Calculated properties

1. Pt3PdCa2Sb4 in P-4m2: r2SCAN meta-GGA minimum platinum–antimony bond distance d_min 2.59 angstrom, minimum palladium–antimony bond distance d_min 2.69 angstrom, minimum calcium–palladium bond distance d_min 3.39 angstrom
2. TiPbTlBr6 in P1: r2SCAN+U+rVV10 minimum titanium–bromine bond distance d_min 2.53 angstrom, minimum lead–bromine bond distance d_min 2.93 angstrom, minimum thallium–bromine bond distance d_min 3.22 angstrom
3. CH3N5 in P212121: r2SCAN+rVV10 minimum hydrogen–nitrogen bond distance d_min 1.01 angstrom, distance between nearest nitrogen atoms 1.28 angstrom, minimum carbon–nitrogen bond distance d_min 1.33 angstrom
4. AgLiSe in Pmn2_1: r2SCAN meta-GGA minimum lithium–selenium bond distance d_min 2.54 angstrom, minimum silver–selenium bond distance d_min 2.61 angstrom
5. C22H18 in P-1: r2SCAN+rVV10 minimum carbon–hydrogen bond distance d_min 1.08 angstrom, distance between nearest carbon atoms 1.34 angstrom
6. Ce2Pd3Ge5 in Ibam: r2SCAN meta-GGA minimum palladium–germanium bond distance d_min 2.45 angstrom, minimum cerium–germanium bond distance d_min 3.09 angstrom
7. K2TiI2Cl4 in I4/mmm: r2SCAN+rVV10 minimum titanium–chlorine bond distance d_min 2.32 angstrom, minimum titanium–iodine bond distance d_min 2.79 angstrom, minimum potassium–iodine bond distance d_min 3.58 angstrom
8. Sn3AuSr in Cmmm: r2SCAN meta-GGA minimum gold–tin bond distance d_min 2.65 angstrom, minimum strontium–tin bond distance d_min 3.58 angstrom
9. LiB(OH)4 in Pbca: r2SCAN meta-GGA minimum hydrogen–oxygen bond distance d_min 0.97 angstrom, minimum boron–oxygen bond distance d_min 1.46 angstrom, minimum lithium–oxygen bond distance d_min 1.93 angstrom
10. Sc3Mg2Zr in P4/mmm: r2SCAN meta-GGA minimum scandium–magnesium bond distance d_min 3.18 angstrom, minimum scandium–zirconium bond distance d_min 3.18 angstrom
11. Ba2PoI2 in P-3m1: r2SCAN+rVV10 minimum barium–iodine bond distance d_min 3.43 angstrom, minimum barium–polonium bond distance d_min 3.61 angstrom
12. SnMgLa2O6 in R-3: r2SCAN meta-GGA minimum tin–oxygen bond distance d_min 2.05 angstrom, minimum magnesium–oxygen bond distance d_min 2.07 angstrom, minimum lanthanum–oxygen bond distance d_min 2.38 angstrom
13. Sn2Ti5N3 in R-3m: r2SCAN meta-GGA minimum titanium–nitrogen bond distance d_min 2.09 angstrom, minimum titanium–tin bond distance d_min 2.92 angstrom
14. Ni3NbP2 in Pm: r2SCAN meta-GGA minimum nickel–phosphorus bond distance d_min 2.14 angstrom, minimum niobium–phosphorus bond distance d_min 2.49 angstrom
15. PaCr2TlO8 in C2/m: r2SCAN meta-GGA minimum chromium–oxygen bond distance d_min 1.59 angstrom, minimum protactinium–oxygen bond distance d_min 2.13 angstrom, minimum thallium–oxygen bond distance d_min 2.99 angstrom
16. V3MnSe8 in P6_3mc: r2SCAN meta-GGA minimum vanadium–selenium bond distance d_min 2.44 angstrom, minimum manganese–selenium bond distance d_min 2.50 angstrom